{"formula": "ScNi2P2", "sg": "I4/mmm", "xc": "r2SCAN meta-GGA", "density of states within about 0.2 eV of the Fermi level [states/eV per atom]": 0.287, "Drude plasma energy (mean over directions) [eV]": 4.079, "Drude plasma energy (in the basal plane) [eV]": 3.888, "Drude plasma energy (along c) [eV]": 4.438, "resistivity times mean free path, ρλ (mean over directions) [10⁻¹⁶ Ω m²]": 16.54, "resistivity times mean free path, ρλ (in the basal plane) [10⁻¹⁶ Ω m²]": 18.23}
{"formula": "CuTaAl6", "sg": "P4/mmm", "case": "using the TiTaAl6 cell parameters", "xc": "HSE06 hybrid DFT", "density of states within about 0.2 eV of the Fermi level [states/eV per atom]": 0.340}
{"formula": "CuAl", "sg": "P42/mmc", "case": "using the AgAl cell parameters", "xc": "AM05", "density of states within about 0.2 eV of the Fermi level [states/eV per atom]": 0.316}
{"formula": "HfGeS", "sg": "P4/nmm", "xc": "HSEsol+SOC", "density of states within about 0.2 eV of the Fermi level [states/eV per atom]": 0.080}
{"formula": "Ge2Sn5Si", "sg": "Cmm2", "xc": "r2SCAN meta-GGA", "density of states within about 0.2 eV of the Fermi level [states/eV per atom]": 0.073}
{"formula": "ThCr2Si2-type SrCo2Si2", "sg": "I4/mmm", "xc": "HSE12s", "density of states within about 0.2 eV of the Fermi level [states/eV per atom]": 0.205}
{"formula": "Rh2PdZn3", "sg": "P4/mmm", "xc": "vdW-DF2", "density of states within about 0.2 eV of the Fermi level [states/eV per atom]": 0.467}
{"formula": "IrPtAl4", "sg": "C2/m", "xc": "DFT (PBEsol)", "density of states within about 0.2 eV of the Fermi level [states/eV per atom]": 0.258, "shear modulus (Hill average) [GPa]": 82.63, "Young's modulus (Hill average) [GPa]": 214.2, "Drude plasma energy (mean over directions) [eV]": 4.138, "resistivity times mean free path, ρλ (mean over directions) [10⁻¹⁶ Ω m²]": 19.67, "Poisson's ratio (Hill average)": 0.296}
{"formula": "Mg2Y3Lu", "sg": "P4/mmm", "xc": "r2SCAN meta-GGA", "density of states within about 0.2 eV of the Fermi level [states/eV per atom]": 1.249}
{"formula": "Cu2NiCo", "sg": "P4/mmm", "xc": "r2SCAN-L", "density of states within about 0.2 eV of the Fermi level [states/eV per atom]": 1.151, "mean Fermi velocity [10⁵ m/s]": 2.299, "spin polarisation near the Fermi level [%]": -71.49, "largest spin moment on one atom [μB]": 1.807}
{"formula": "NbPdGe", "sg": "P63/mmc", "xc": "r2SCAN meta-GGA", "density of states within about 0.2 eV of the Fermi level [states/eV per atom]": 0.544, "Drude plasma energy (mean over directions) [eV]": 3.091, "Drude plasma energy (in the basal plane) [eV]": 2.909, "Drude plasma energy (along c) [eV]": 3.425, "resistivity times mean free path, ρλ (mean over directions) [10⁻¹⁶ Ω m²]": 18.25, "resistivity times mean free path, ρλ (in the basal plane) [10⁻¹⁶ Ω m²]": 20.90}
{"formula": "Nb7Au", "sg": "P4/mmm", "case": "pressurized to 8 GPa", "xc": "LDA (VWN)", "density of states within about 0.2 eV of the Fermi level [states/eV per atom]": 0.878}